Zr2Sn2C (space group R-3m) by DFT (r2SCAN) => enthalpy of formation -0.64 eV per atom
monoclinic YNb3N6 (space group Cm) by DFT (r2SCAN) => enthalpy of formation -1.21 eV per atom